Simulation summary

crystal, case, functional, remark, shortest bond from adsorbate Hf to surface O [Å], "shortest hydrogen bond (O-H···N, from the surface's H to the acceptor) [Å]", largest change in Hf-N bond length on adsorption [Å], largest change in C-N bond length on adsorption [Å]
"Hf(NMe2)4 adsorbed on GaN(10-10), with one OH on each top Ga and one H on each top N", "coverage 1.01 per nm², intact", r²SCAN+rVV10, "at best metastable, as a reacted form is lower in r2SCAN+rVV10", 2.32, 1.75, 0.077, 0.015